Computed values

## Ca2Au9Sn (space group C2/m), Cd substituting for Au (6-fold site), 1 in 27
OFR2 results
remark: doubtful: the cells may differ in a second way, such as a distortion that only some of them made, so their differences needn't come from the stated change
density of states within about 0.4 eV of the Fermi level: 0.357 states/eV per atom